Compound	System	Theory	Remark	ΔE_mix vs. isostructural 2D Mo2ReS5Se and 2D W2ReS5Se [meV per atom]
MoWReS5Se	sheet	LDA	doubtful: it includes the strain energy of another functional's geometry	4.408